Compound  Case  Method  Remark  Huang-Rhys parameter for charge state +2, from the relaxed geometry of charge state +1  Energy of the effective phonon mode at charge +2, 1D configuration coordinate for the +2/+1 transition [meV]  Huang-Rhys parameter for charge state +1, from the relaxed geometry of charge state +2  Energy of the effective phonon mode at charge +1, 1D configuration coordinate for the +2/+1 transition [meV]
low quartz (silicon dioxide)  complex formed by Si-site Ge and an O-site vacancy (Ge_Si–V_O), net spin moment: 0 μB for charge +2, 1 μB for charge +1  DFT-HSE06  one charge is never the lowest (negative U); an unsure charge correction; one vibration describes it poorly; such values missed their lab check  96  19  96  30